DFT results

SevenNet-l3i5 (machine-learned potential) predicts that FLiO4SZn (C2/c) has a volume of 11.7 Å³/atom.

PET-MAD-S 1.6 (machine-learned potential) gives AuIn3Sc4 (P4/mmm) a volume of 21.5 Å³/atom.

DFT (PBEsol) predicts that ordered In0.2Al0.8Sb (I-4) has a volume of 30.1 Å³/atom.

HSE06 hybrid DFT gives Sc2S3 (Pbcn) a volume of 20.4 Å³/atom.

HSE06 hybrid DFT gives Co2NiP6Si3 (C2) (at p = 8 GPa) a volume of 15.2 Å³/atom.

DFT (PBEsol) predicts that CNb4PSb2 (P-3m1) has a volume of 17.0 Å³/atom.

DFT-LDA predicts that AsP2Sb (Cm) (remark: doubtful: it relaxed to a cell whose proportions differ from the given one's by over 8%) has a volume of 22.4 Å³/atom.

r2SCAN meta-GGA predicts that BaSb2SnZn (Cmc21) (at p = 3 GPa) has a volume of 29.5 Å³/atom.